| crystal | system | functional | remark | adsorption energy before reaction (negative if bound) [eV] | reaction energy (from the separated reactants to the separated products) [eV] | reaction energy (from the separated reactants to the separated products, at the best site found) [eV] | reaction energy (from the separated reactants to the adsorbed products, before desorption) [eV] | desorption energy of the gaseous product [eV] |
|---|---|---|---|---|---|---|---|---|
| α-cristobalite SiO2(101) with 4.9 Q3 silanols (single Si-OH) per nm² | reaction O-V(NMe2)3* + H2O → O-V(NMe2)2(OH)* + HNMe2 (co-reactant's ligand exchange; following O-H* + V(NMe2)4 → O-V(NMe2)3* + HNMe2; the grafted V is bonded to one O of the surface), 1.63 nm² cell | ωB97M-V//r2SCAN+rVV10 | not checked against measurements; the reference surface isn't in its lowest form; the reference surface relaxed to a lower form | -0.53 | -0.18 | -0.41 | -0.82 | 0.64 |